Calculated properties

- monoclinic Ca1 Pt4 Y3 Zn2 in C2: DFT (PBEsol) (remark: without LO-TO splitting) ω<sub>max</sub>(Γ) 232 1/cm
- Al2CF2 in P-3m1: DFT (PBEsol) effective mass of electrons 0.52 mₑ
- monoclinic Cd2 Hg2 Te5 Zn1 in Cm: rev-vdW-DF2 (remark: doubtful: it includes the strain energy of another functional's geometry) formation energy from the elements -0.26 eV/atom
- In4Ga2P3As3 in P3m1: DFT (r2SCAN) formation energy from the elements -0.38 eV/atom
- TiZn2Ge in P4/mmm: hybrid DFT (HSE06) near-Fermi-level density of states (DOS, window half-width ≈ 0.2 eV) 0.231 states/eV per atom, mean carrier speed at the Fermi energy 8.005 10⁵ m/s, isotropic shear modulus μ (Hill approximation) 68.13 GPa, aggregate Young's modulus Y (VRH) 170.3 GPa, elastic constant C<sub>11</sub> 216.4 GPa, elastic constant C<sub>12</sub> 75.35 GPa
- tetragonal I2 K2 Na1 O1 Rb1 in I4mm: N12 (remark: doubtful) hole effective mass m<sub>h</sub>* harmonically averaged over directions 1.770 mₑ
- tetragonal Al2 La1 Mg6 in P4/mmm: hybrid DFT (HSE06) volume 23.4 Å³/atom
- B20 CoSi in P2<sub>1</sub>3, uniaxial [110] strain of -2.4%: DFT (PBEsol) energy relative to the unstrained structure 6.613 meV atom⁻¹, σ<sub>uniaxial</sub> (tensile > 0) -8.477 GPa
- MnB4 in Pnnm: DFT (PBEsol) lattice parameter along the a axis 4.566 Å, unit-cell parameter b 5.333 Å, cell length c 2.918 Å, crystal density 4.589 g/cc, nearest-neighbor distance averaged over all atoms 1.769 Å [experiment: MnB4 (C2/m): density 4.45 g/cm³ (X-ray density)]
- B4N2PAs in P3m1: DFT (PBEsol) formation energy from the elements -0.11 eV/atom
- rhombohedral Cd2 In2 O5 in R3m: DFT (PBEsol) formation energy from the elements -1.32 eV/atom
- BiNbO4 in Cmc21: mTASK calculated band-gap energy 3.32 eV [experiment: BiNbO4 (phase not stated): band gap 2.6 eV]